K8PdI6 in Fm-3m, (100) surface by r2SCAN+rVV10 => surface energy 0.2 J/m2
Sc5Pt2In4(310) in Pbam by r²SCAN => surface energy 1.3 J/m2
Be11Al2Si11P24 in C2, (110) surface by r²SCAN (remark: may be polar) => surface energy 1.5 J/m2
KPtGa2(100) in P21/c by r2SCAN+rVV10 => surface energy 0.6 J/m2
RuOsTe4(100) in P212121 by r2SCAN+rVV10 => surface energy 1.3 J/m2
RhBi3(101) in Pnma by r2SCAN+rVV10 => surface energy 0.4 J/m2
Nd2Ir2O7(110) in Imm2 by r²SCAN => surface energy 1.2 J/m2
AcCo2Si2(001) in Pnma, no spin by r²SCAN => surface energy 1.1 J/m2
Cs6Pb5InBr18(001) in P-1 by r²SCAN => surface energy 0.1 J/m2
CsIn2SbSe2(001) in P-4m2 by r2SCAN+rVV10 (remark: may be polar) => surface energy 0.7 J/m2
Ta2Os5GeB2(311) in P4/mbm by r²SCAN => surface energy 2.9 J/m2
Pt4Cu2ZnAl(111) in P4/mmm by r²SCAN => surface energy 1.9 J/m2
Ti5Ta3Al2B8C2(0001) in P63/mmc by r²SCAN => surface energy 2.4 J/m2
Be2GeSiAs4 in I-4, (112) surface by r²SCAN (remark: may be polar) => surface energy 1.1 J/m2
GeSiSe3(110) in P21/c by r2SCAN+D4 => surface energy 0.2 J/m2
ThRu2Ge2 in I4/mmm, (105) surface by r²SCAN => surface energy 1.5 J/m2
NaYZn2S4(01-12) in P-3m1 by r2SCAN+rVV10 => surface energy 0.6 J/m2
CuAl5O8(100) in F-43m by r²SCAN => surface energy 1.0 J/m2
Al5As3S3(001) in P21 by r2SCAN+rVV10 => surface energy 0.7 J/m2
CaBe2Ge2-type PrNi2As2(101), no spin by r²SCAN => surface energy 1.1 J/m2
NdAlO3(310) in Cmcm by r²SCAN => surface energy 1.1 J/m2
TlAg7Bi8F32(102) in P4/mmm by r²SCAN => surface energy 0.4 J/m2
BaCa6O(PO4)4 in R-3m, (12-32) surface by r²SCAN (remark: perhaps lowered by a distortion) => surface energy 0.9 J/m2
BaSb2O6(2-1-12) in P-31m by r²SCAN => surface energy 0.9 J/m2